With PBE, we obtain for CrTiO$_{4}$ (Cmmm, no. 65) an E$_{f}$ of -2.42 eV per atom.
Calculations on GeNb$_{2}$O$_{7}$ (C2/c, no. 15) with PBEsol yield a magnetic moment per atom of 0.00 Bohr magnetons per atom.
With HSE06, we obtain for SrHfF$_{6}$ (Fm$\bar{3}$m, no. 225) a magnetic moment per atom of 0.00 Bohr magnetons per atom.
With r²SCAN, we obtain for Na$_{3}$Fe$_{2}$S$_{4}$ (C2/c, no. 15) a magnetic moment per atom of 0.00 Bohr magnetons per atom.
With PBEsol, we obtain for NaTcO3 (Pnma) a cell volume per atom of 11.0 Å³ per atom.
With PBE, we obtain for GdZnIn (P6$_{3}$mc, no. 186) a mass density of 7.93 g/cc, a decomposition energy ΔE$_{d}$ (compound minus competing phases) of -40 meV atom⁻¹, an atomization energy per atom of 2.84 eV per atom and a total DOS at the Fermi energy of 0.16 per eV per atom.
Calculations on TiFeAs (Pnma, no. 62) with r²SCAN yield a site magnetic moment (max.) of 2.50 Bohr magnetons, a μ_0M_s of 0.00 T, a modulus of the electron spin polarization P(E$_{F}$) of 0.0 % and a lowest energy among non-FM spin configurations, referenced to FM of -39 meV per magnetic atom.
Calculations on TiMoC$_{2}$ (P6$_{3}$/mmc, no. 194) with r²SCAN yield a magnetic moment per atom of 0.00 Bohr magnetons per atom.
With r²SCAN, we obtain for CrZnAl$_{2}$ (I4/mmm, no. 139) a mass density of 4.87 g/cc, a decomposition energy ΔE$_{d}$ (compound minus competing phases) of 64 meV atom⁻¹, an atomization energy per atom of 3.13 eV per atom and a total DOS at the Fermi energy of 0.38 per eV per atom.
Calculations on CuGaSnSe$_{4}$ (I$\bar{4}$, no. 82) with r2SCAN+rVV10 yield a calculated lowest direct bandgap of 0.85 eV.
With r²SCAN, we obtain for γ-CaSO$_{4}$ (P6$_{4}$22, no. 181) a mass density of 2.55 g/cc, a decomposition energy ΔE$_{d}$ (compound minus competing phases) of 13 meV atom⁻¹ and an atomization energy per atom of 5.11 eV per atom. Experimentally, CaSO4 (P6422) has a density of 2.58 g/cm³ (α-CaSO4 III (soluble anhydrite)). Experimentally, CaSO4 (Cmcm) has a cohesive energy of 2887.8 kJ/mol, or 4.9883 eV per atom (298.15 K, enthalpy of atomisation at 298 K).
With r²SCAN, we obtain for Sc$_{4}$(SO$_{3}$)(SO$_{4}$)$_{5}$ (P1, no. 1) a mass density of 2.54 g/cc, a decomposition energy ΔE$_{d}$ (compound minus competing phases) of 29 meV atom⁻¹ and an atomization energy per atom of 5.23 eV per atom.
With PBE, we obtain for BaAl$_{2}$ (P4/nmm, no. 129) a mass density of 3.61 g/cc, a decomposition energy ΔE$_{d}$ (compound minus competing phases) of -1 meV atom⁻¹, an atomization energy per atom of 3.17 eV per atom and a total DOS at the Fermi energy of 0.31 per eV per atom.
Calculations on AgBaSeF (P4/nmm, no. 129) with r²SCAN yield a cell volume per atom of 22.5 Å³ per atom.
Calculations on KCr$_{2}$F$_{7}$ (Imma, no. 74) with PET-OMat, harmonic, on a structure that the potential relaxed and DFT didn't yield a minimum optical mode frequency at Γ from a machine-learning force field (MLFF, imaginary modes negative) of 47 cm-1, a ML-potential frequency of the top Gamma-point phonon excluding the LO shift of 598 cm-1, a lowest vibrational wavenumber among modes that double the unit cell (machine-learned force field, negative when imaginary) of -10 cm-1 and a maximum phonon frequency (machine-learning potential) of 644 cm-1.
With r2SCANh, we obtain for Tl$_{3}$AsO$_{4}$ (I$\bar{4}$2m, no. 121) a magnetic moment per atom of 0.00 Bohr magnetons per atom.